SnCoCuAg [F$\bar{4}$3m, no. 216], at 5 GPa by r2SCAN meta-GGA (remark: doubtful) → net moment 0.4 μB per atom
LaPrCl6 [P-6], +0.8% biaxial strain in the (0001) plane by DFT (PBEsol) → net moment 0.2 μB per atom
MnAl2Te4 [I-42m], +5.4% shear strain between [001] and [100] by DFT (PBE) → net moment 0.0 μB per atom
Cu2CoSn [Fm-3m], at 8 GPa by TPSS → net moment 0.2 μB per atom
CoO (cobaltous oxide) [I$\bar{4}$m2, no. 119] by PBEsol+U → net moment 0.0 μB per atom
RuGdSi$_{3}$ [Pm$\bar{3}$m, no. 221] by PBE+U → net moment 0.5 μB per atom
rutile chromium(IV) oxide [P4$_{2}$/mnm, no. 136] by r2SCAN meta-GGA → net moment 0.7 μB per atom [expt.: saturation moment per atom 0.67 μB (rutile, magnetization)]
Co$_{3}$Pd [R$\bar{3}$m, no. 166], -2.25% biaxial strain in the (0001) plane by rSCAN → net moment 1.5 μB per atom